{"formula": "a-In–Ga–Zn–O with cation ratio In:Ga:Zn = 2:3:1", "case": "Ga atom (bonded to 5 O; 3.88 Å from the defect) at an O vacancy holding one H (charge +1; as H on metal; the missing O was bonded to 1 In, 1 Ga and 2 Zn; nearest metals Zn at 1.9 Å, Zn at 2.0 Å, Ga at 2.1 Å, In at 2.4 Å and In at 3.3 Å)", "xc": "LAK on r2SCAN geometries", "remark": "such values missed their lab check; a learned potential made the glass; the sign means little, as η is near 1", "C_Q(⁷¹Ga) [MHz]": -10.8}
{"formula": "a-In–Ga–Zn–O with cation ratio In:Ga:Zn = 1:3:6", "case": "Ga atom (bonded to 4 O at 1.81 to 1.90 Å), defect-free, quenched sample 5", "xc": "r2SCAN meta-GGA", "remark": "such values missed their lab check; a learned potential made the glass", "C_Q(⁷¹Ga) [MHz]": -10.3, "electric field gradient asymmetry parameter": 0.28}